MgIn2SnAs4 (I-42m), Pb substituting for In, 1 in 10 by BEEF-vdW → ΔE_sub 1.05 eV
CrAlF6 (P-31c), neutral F vacancy, 48-atom cell by GGA-PBEsol → net spin magnetisation per cell 19 Bohr magnetons, maximum site-projected spin moment 3.072 Bohr magnetons